Simulation summary

According to r2SCAN+rVV10, a surface Ge atom (bonded to 4 Ge, and to Al of the adsorbate; 1.9 Å below the adsorbate-free surface's top heavy atom) beside the adsorbed product of the step AlMe2* → AlMe* + Me* (earlier: AlMe3 monomer dissociates at its bond to Me) on bare Ge(100), with buckled dimers (p(2×2)) (coverage 0.78 per nm²) (remark: the product may have lower forms) has a smallest bonded Ge–Ge distance of 2.41 angstrom, a longest Ge–Ge bond length of 2.54 angstrom and a Ge–Al bond length to the adsorbate of 2.80 angstrom.